{"formula": "Ti₃RhAl₃Sn₂", "sg": "P6̄2m", "xc": "r2SCAN", "remark": "doubtful", "resistivity from phonons at 300 K (in the basal plane) [μΩ cm]": 259.6, "resistivity from phonons at 300 K (along c) [μΩ cm]": 514.9, "electron-phonon coupling constant λ": 3.124, "electrons' mean free path at 300 K [nm]": 0.793}
{"formula": "YZrSnC", "sg": "P-3m1", "xc": "LDA", "density of states within about 0.2 eV of the Fermi level [states/eV per atom]": 0.382}
{"formula": "Zr₂VCr", "sg": "R3̄m", "xc": "r2SCAN", "net magnetic moment [μB/atom]": 0.50}
{"formula": "ordered Zn₀.₇₅Hg₀.₂₅Sn₂", "sg": "Pm3̄m", "xc": "MACE-MPA-0 (machine-learned potential)", "volume [Å³/atom]": 26.8}
{"formula": "NiAuSn₄", "sg": "P4/mmm", "xc": "SCAN", "density of states within about 0.2 eV of the Fermi level [states/eV per atom]": 0.356}
{"formula": "RhNi₂Al₃", "sg": "P3̄m1", "xc": "LDA", "density of states within about 0.2 eV of the Fermi level [states/eV per atom]": 0.532}
{"formula": "NaTlS", "sg": "P3m1", "xc": "N12", "calculated smallest direct gap [eV]": 1.628}
{"formula": "In₇P₃As₄", "sg": "R3m", "xc": "PBEsol", "volume [Å³/atom]": 27.0}
{"formula": "ordered Mg₀.₅Hg₀.₅BeTe₂", "sg": "P3m1", "xc": "GW (G0W0@HSE06)", "calculated smallest direct gap [eV]": 1.952}
{"formula": "FrCs₂I₃Br₆", "sg": "C2/m", "xc": "PBEsol", "calculated smallest direct gap [eV]": 1.823}
{"formula": "AgZrPO₅", "sg": "C2/c", "xc": "PBEsol", "remark": "without LO-TO splitting", "highest zone-center phonon frequency [cm-1]": 1052}
{"formula": "ScGe₂SbSeS₄", "sg": "Cm", "xc": "PET-OMat-S (machine-learned potential)", "formation energy [eV/atom]": -0.65}
{"formula": "AgCuMgSnTe₄", "sg": "I4̄", "case": "-2% strain applied along the [001] axis", "xc": "evGW0@r2SCAN", "calculated band gap [eV]": 0.66}
{"formula": "Rb₃NaAuICl₂", "sg": "Pm", "xc": "r2SCAN", "remark": "doubtful", "mean electron effective mass [m_e]": 0.69}
{"formula": "Hg₂Cd₄SeTe₅", "sg": "P3m1", "xc": "r2SCAN", "remark": "doubtful: the gap is so narrow that the bands may be crossed or inverted", "calculated smallest direct gap [eV]": 0.023}
{"formula": "BaMgZnGa2", "sg": "I-4m2", "case": "+2% uniaxial strain along [110], other dimensions held", "xc": "MS-B86bl", "density of states within about 0.2 eV of the Fermi level [states/eV per atom]": 0.439}
{"formula": "HfZr2TiO8", "sg": "P-42m", "xc": "r2SCAN", "remark": "without LO-TO splitting", "highest zone-center phonon frequency [cm-1]": 745}
{"formula": "Co₅Al₄Si", "sg": "P4/mmm", "xc": "r2SCAN", "remark": "doubtful", "volume [Å³/atom]": 11.1}
{"formula": "MgTi5Al2", "sg": "Cmmm", "xc": "r2SCAN", "formation energy [eV/atom]": -0.18}
{"formula": "FeRu₃Cu₂Al₆", "sg": "I4mm", "xc": "HSE06", "volume [Å³/atom]": 12.9}
{"formula": "ordered ZrTiSi₀.₇₅Ge₀.₂₅", "sg": "I4mm", "xc": "PET-OMAD-S (machine-learned potential)", "formation energy [eV/atom]": -0.84}
{"formula": "FeB", "sg": "Cmcm", "case": "+6.75% shear deformation between [100] and [001]", "xc": "r2SCAN", "mean distance to the nearest neighbour [Å]": 1.927, "shortest distance from Fe to its first shell of neighbours [Å]": 2.081, "longest distance from Fe to its first shell of neighbours [Å]": 2.215}
{"formula": "Rb₃ZnF₆", "sg": "P1̄", "xc": "HSE06", "volume [Å³/atom]": 18.8}
{"formula": "VNi₅", "sg": "Cmmm", "xc": "PBEsol", "remark": "without LO-TO splitting", "highest zone-center phonon frequency [cm-1]": 289}